DFT results

r²SCAN gives RhGeF6 (space group P-1) a magnetic moment of 0.1 Bohr magnetons per atom. r²SCAN gives In5Ti6Hf (space group Immm) a magnetic moment of 0.0 Bohr magnetons per atom. r2SCAN+U+rVV10 gives MoCs2SCl5 (space group I4mm) a magnetic moment of 0.0 Bohr magnetons per atom. r²SCAN predicts that Cu2NiZr3 (space group Cmmm) has a magnetic moment of 0.0 Bohr magnetons per atom. r2SCAN+U gives MnLi6Br8 (space group Fm-3m) a magnetic moment of 0.0 Bohr magnetons per atom. r²SCAN predicts that Co4MgLa8 (space group C2/m) has a magnetic moment of 0.0 Bohr magnetons per atom. r²SCAN gives Mn12Ta (space group Fmm2) a magnetic moment of 0.2 Bohr magnetons per atom. r²SCAN gives Fe6GeB2 (space group Immm) a magnetic moment of 1.6 Bohr magnetons per atom. r²SCAN predicts that Ba2LaPt (space group P4/nmm) has a magnetic moment of 0.0 Bohr magnetons per atom. r²SCAN predicts that Sc8BiSb2 (space group C2/m) has a magnetic moment of 0.0 Bohr magnetons per atom. r2SCAN+rVV10 gives Rb2N2Cl (space group C2/m) a magnetic moment of 0.0 Bohr magnetons per atom. r²SCAN gives Fe5Hf4Sc (space group P4/mmm) a magnetic moment of 0.0 Bohr magnetons per atom. r²SCAN gives α-W2YbKO8 a magnetic moment of 0.1 Bohr magnetons per atom. r²SCAN predicts that NpLi2O4 (space group Pnma) has a magnetic moment of 0.0 Bohr magnetons per atom. r²SCAN gives Sc2NiIr5B2 (space group P4/mbm) a magnetic moment of 0.0 Bohr magnetons per atom. r²SCAN gives NiCu2SiSe4 (space group Fmm2) a magnetic moment of 0.0 Bohr magnetons per atom. r2SCAN+U predicts that In2MoSbO8 (space group Cmmm) has a magnetic moment of 0.0 Bohr magnetons per atom. r²SCAN predicts that InRhCe (space group P-62m) has a magnetic moment of 0.3 Bohr magnetons per atom. r2SCAN+U predicts that OsMn2PbO8 (space group Cmmm) has a magnetic moment of 0.0 Bohr magnetons per atom. r²SCAN predicts that FeTa3 (space group Pm-3n) has a magnetic moment of 0.0 Bohr magnetons per atom. r²SCAN predicts that Rb2AgGdF6 (space group Fm-3m) has a magnetic moment of 0.7 Bohr magnetons per atom. r²SCAN predicts that CuMg2(PO4)2 (space group P-1) has a magnetic moment of 0.1 Bohr magnetons per atom. r²SCAN gives WFeNi14 (space group P4/mmm) a magnetic moment of 0.7 Bohr magnetons per atom. r²SCAN gives Pd6PtCu2 (space group P42/mnm) a magnetic moment of 0.2 Bohr magnetons per atom. r²SCAN gives Fe4Sc3Ge2Si2 (space group Immm) a magnetic moment of 0.0 Bohr magnetons per atom. r²SCAN predicts that RhSrRa2O6 (space group Fm-3m) has a magnetic moment of 0.0 Bohr magnetons per atom. r²SCAN predicts that PtPd3Mn (space group Cmcm) has a magnetic moment of 0.0 Bohr magnetons per atom. r2SCAN+U+rVV10 predicts that Ti7Br16 (space group P2_1/c) has a magnetic moment of 0.2 Bohr magnetons per atom. r2SCAN+U gives RhZnCuO4 (space group Imma) a magnetic moment of 0.0 Bohr magnetons per atom. r²SCAN predicts that NiCu4 (space group R-3m) has a magnetic moment of 0.1 Bohr magnetons per atom. r²SCAN predicts that HfFe2Pd8 (space group C2/m) has a magnetic moment of 0.7 Bohr magnetons per atom. r²SCAN predicts that CuSr2BaF8 (space group P-1) has a magnetic moment of 0.1 Bohr magnetons per atom.